According to rev-vdW-DF2, IrCl3 on Ir(111) with 7.8 preadsorbed CO per nm² (A = 1.03 nm²) (remark: this method missed its lab check on clean surfaces; the layer rearranges into a higher form than its reference, and a lower one may exist; it may split as it lands) has an E_ads − E_ads(clean surface), positive if weaker of 1.26 eV.

At the RPBE//rev-vdW-DF2 level, Ru(CH2CHCHCH2)(CO)3 on Ru(0001) with 7.5 preadsorbed CO per nm² (A = 1.59 nm²) (remark: the same calculation in rev-vdW-DF2 missed its lab check on clean surfaces; a ligand is bound by another atom than usual; it binds differently on the clean surface) shows an E_ads − E_ads(clean surface), positive if weaker of 2.39 eV.

According to RPBE//rev-vdW-DF2, SiHI3 adsorbate on delta-Ni2Si(100) indexed with b < a < c, Ni termination, precovered with PF3 at 2.9 nm⁻² (A = 1.05 nm²) (remark: the same calculation in rev-vdW-DF2 missed its lab check on clean surfaces; the layer rearranges into a higher form than its reference, and a lower one may exist; an adsorbate has partly split; an adsorbed state may be short-lived; it may split as it lands) has an E_ads − E_ads(clean surface), positive if weaker of 0.86 eV.

According to RPBE//rev-vdW-DF2, Ta(CH3)3Cl2/TaSi2(10-12) (Si termination, N(CH3)2 precoverage 3.9 nm⁻²) (A = 1.53 nm²) (remark: the same calculation in rev-vdW-DF2 missed its lab check on clean surfaces; it binds differently on the clean surface) has an E_ads − E_ads(clean surface), positive if weaker of -0.45 eV.

According to RPBE//rev-vdW-DF2, the BH3 adsorbate on the Mo(110) slab with a pre-existing adlayer of 2.3 Cp rings/nm² (A = 1.75 nm²) (remark: the same calculation in rev-vdW-DF2 missed its lab check on clean surfaces; the clean surface's cell may differ in width) has an E_ads − E_ads(clean surface), positive if weaker of 0.06 eV.

At the r²SCAN+rVV10//rev-vdW-DF2 level, Co(acac)3 adsorbed on Co/Si-terminated CoSi(100) precovered with 1.3 acac per nm² (1.56 nm² cell, acac: acetylacetonate) (remark: the same calculation in rev-vdW-DF2 missed its lab check on clean surfaces; the slab's lower magnetic state isn't used; it binds differently on the clean surface) shows an E_ads − E_ads(clean surface), positive if weaker of 1.49 eV.

According to RPBE//rev-vdW-DF2, Rh(MeCp)(chd) adsorbed on Rh(211) precovered with 7.9 NH per nm² (1.78 nm² cell, chd: 1,3-cyclohexadiene) (remark: the same calculation in rev-vdW-DF2 missed its lab check on clean surfaces; an adsorbate's ring lies on the surface, and has nearly left its metal; it binds differently on the clean surface) has an E_ads − E_ads(clean surface), positive if weaker of 0.46 eV.

At the RPBE//rev-vdW-DF2 level, the SiHI2 adsorbate on a tetragonal WSi2(112) slab with Si termination and a pre-existing O adlayer of 12.9 atoms nm⁻² (A = 1.24 nm²) (remark: the same calculation in rev-vdW-DF2 missed its lab check on clean surfaces; the surface itself rearranges; an adsorbed state may be short-lived; may include a further rebuilding of the surface) shows an E_ads − E_ads(clean surface), positive if weaker of 1.02 eV.